Computed values

optB88-vdW run on monoclinic TiNi2Al5 [Cm] (remark: doubtful: it includes the strain energy of another functional's geometry) finished: energy of formation = -0.36 eV/atom
r²SCAN50 run on rhombohedral tin carbide [R3m] finished: calculated band gap = 4.28 eV
r²SCAN run on trigonal KNaZnCdSbP [P3m1] finished: onset of strong absorption (10 per μm) = 1.775 eV, reflectance at 589 nm = 32.00 %, refractive index at 589 nm = 3.534, extinction coefficient at 589 nm = 0.480, refractive index at 193 nm = 1.198, extinction coefficient at 193 nm = 1.559
PBEsol run on tetragonal NpCo2Ge2 [I4/mmm] (remark: doubtful) finished: density = 10.93 g/cm³, mean distance to the nearest neighbour = 2.450 Å, lattice constant c = 10.03 Å, mean distance from the Co site to its 4 nearest neighbours = 2.305 Å; vs measured: c = 9.556 Å (ThCr2Si2 type)